Computed values

Crystal; Symmetry; Functional; Remark; Mixing enthalpy with respect to P-62m Ru6Ge2Si and P-62m Co6Ge2Si [meV/atom]
hexagonal Co3Ru3Ge2Si; P-62m; PET-OMat-S (machine-learned potential); doubtful: the cell and its end members may not have kept one structure; 20.95